Q: What does r2SCAN give for silicon segregated at the Mo(110)∥TiN(001) coincidence interface (area per solute 0.84 nm², supercell with 12:10 surface cells, rotation angle 26.2°, in-plane strains in TiN of -1.9% and -4.1%) (remark: this method missed its lab check; an idealized interface, with no sites tried inside the TiN; the fracture surfaces are metastable)?
A: The Rice-Wang change in cleavage work per impurity atom (negative when embrittling), impurity left on the Mo side of the cleaved interface is -0.99 eV and the W_sep(segregated) − W_sep(clean), solute on the Mo free surface is -0.19 J/m2.

Q: What does PBEsol on HSE06 geometries give for Ge on Si's site next to interstitial F in α-quartz SiO2 (P3221) (charge 0, spin 1/2, about C1 symmetry, nucleus: Ge with 4 O at 1.72 to 1.97 Å and 1 F at 1.82 Å, part of the defect, 1.97 Å from the atom with the most spin) (remark: HSE06, which gave the structure, may spread the hole too far; the isotropic part lacks core polarization)?
A: The ⁷³Ge isotropic HF parameter a is 9.54 MHz and the b(⁷³Ge) (hyperfine tensor with A∥ = a + 2b) is 0.30 MHz.

Task: estimate the r2SCAN on r2SCAN+rVV10 geometries result for a surface Ir atom (bonded to 9 Ir, and to Cl and Al of the adsorbate; 0.1 Å above the adsorbate-free surface's top heavy atom) beside the adsorbed product of the step AlCl3 → AlCl2* + Cl* on bare (111)-oriented iridium surface (surface concentration Γ = 0.98 nm⁻²) (remark: the product may have lower forms).
Answer: Bader charge on Ir in the ground state 0.05 e and Q_Bader of Ir (final state, incl. core-hole charge) -0.10 e

Q: What does r2SCAN+rVV10 give for the etch step (*Si)SiF3 + HF(g) → *SiH + SiF4(g) (HF breaking the last Si-Si back bond; once the site has reacted with 2 F2) on Si(111), with one F on each top Si atom (1.15 nm² cell) (remark: an adsorbed atom starts beneath the surface)?
A: The product-state length of the new Si-H bond is 1.47 Å.

Task: estimate the CCSD(T)//ωB97X-D3(BJ) result for the gas-phase ion-pair formation e⁻ + YHEt2 → YHEt⁺ (rearranged) + C2H5⁻ + e⁻ (remark: not checked against measurements).
Answer: 0 K thermochemical threshold energy 8.64 eV

Task: estimate the transition-state theory on r2SCAN+rVV10 result for the reaction Si (adatom) + In (top layer) → Si (top layer) + In (adatom) (an adatom's exchange into the top layer) on bare InAs(110) surface (surface cell area 1.57 nm²) (remark: not checked against measurements).
Answer: log10 of the rate constant in s⁻¹ at 400 °C 9.0, log10 of the rate constant in s⁻¹ at 550 °C 9.6 and log10 of the rate constant in s⁻¹ at 700 °C 10.1

Task: estimate the RPBE//rev-vdW-DF2 result for an ethylbenzene adlayer on Mo(110) (1.75 nm² cell, PhEt: ethylbenzene) (remark: not checked against measurements).
Answer: average adsorption energy per adsorbate at a coverage of 0.6 nm⁻² (negative if bound) -0.88 eV, average adsorption energy per adsorbate at a coverage of 1.1 nm⁻² (negative if bound) -0.82 eV, average adsorption energy per adsorbate at a coverage of 1.7 nm⁻² (negative if bound) -0.71 eV and average adsorption energy per adsorbate at a coverage of 2.3 nm⁻² (negative if bound) -0.43 eV

Q: What does HSE06 on r2SCAN geometries give for an O atom (bonded to 2 Ga; 3.90 Å from the defect) at an O vacancy holding one H (charge -1; as H on metal; the missing O was bonded to 3 Ga; nearest metals Ga at 1.7 Å, Ga at 1.8 Å, Ga at 2.5 Å, Ga at 3.0 Å and Ga at 3.7 Å) in amorphous Ga2O3 (remark: such values missed their lab check; a learned potential made the glass; metals trap two of the electrons, and in HSE06 such forms are almost never as stable as charge +1; the sign means little, as η is near 1)?
A: The ¹⁷O C_Q is -5.17 MHz.